Calculated properties

According to G₀W₀@r2SCAN, Bi2Te in P-3m1 (start: r²SCAN) has a lifetime of electrons at 2 eV by G0W0 of 14.7 fs, an inelastic mean free path of electrons at 2 eV by G0W0 of 9.6 nm, a lifetime of holes at 2 eV by G0W0 of 18.5 fs, an inelastic mean free path of holes at 2 eV by G0W0 of 11.1 nm and an inelastic mean free path of electrons at 5 eV by G0W0 of 1.7 nm.
At the r2SCANh level, monoclinic zinc zirconium titanium nitride (Zn3ZrTi2N6) in Cc shows a volume of 12.2 Å³ per atom.
At the r2SCAN level, tetragonal CrMn4Cu2Al5Si6 in P4mm shows a formation energy of -0.26 eV per atom.
At the HSE06 level, orthorhombic palladium tin oxide (Pd3SnO8) in Pmn21 shows a calculated least direct gap of 1.60 eV.